Calculated properties

Task: estimate the PBEsol result for the (110) surface of ZrAg4 (space group I4/m) (13.9 Å film).
Answer: work function 4.6 eV